Computed values

At the r²SCAN level, NASICON-type BaTi4(PO4)6 shows a mean Bader charge (Ba) of 1.70 e, a mean Bader charge (Ti) of 2.47 e, a mean Bader charge (P) of 3.91 e and a mean Bader charge (O) of -1.46 e.

At the r²SCAN level, MgAg4Ga4 (space group C2/m) shows a mean Bader charge (Mg) of 1.58 e, a mean Bader charge (Ag) of -0.39 e and a mean Bader charge (Ga) of 0.00 e.

According to r²SCAN+rVV10, SrAg2SnSe2S2 (space group C2) has a mean Bader charge (Ag) of 0.34 e, a mean Bader charge (Sr) of 1.58 e, a mean Bader charge (Sn) of 1.43 e, a mean Bader charge (Se) of -0.87 e and a mean Bader charge (S) of -0.98 e.

According to r²SCAN, MgZnO2 (space group R-3m) has a mean Bader charge (Mg) of 1.76 e, a mean Bader charge (Zn) of 1.03 e and a mean Bader charge (O) of -1.40 e.